amorphous InGaZnO4 (cooled at 270 K/ps), O atom (bonded to 2 In and 2 Zn; 3.63 Å from the defect) at an O vacancy (charge 0; the missing O was bonded to 2 In, 1 Ga and 1 Zn; nearest metals Ga at 1.5 Å, Zn at 2.2 Å, In at 2.3 Å, In at 2.8 Å and Ga at 3.3 Å) by HSE06 on r2SCAN geometries (remark: such values missed their lab check; a learned potential made the glass) → quadrupole coupling C_Q of ¹⁷O -3.26 MHz